Computed values

At the WC level, ScSbGa$_2$O$_6$ (Pcc2) (remark: doubtful: it includes the strain energy of another functional's geometry) shows a mixing enthalpy with respect to Pcca ScGaO$_3$ and Pcca SbGaO$_3$ of 14.49 meV/atom.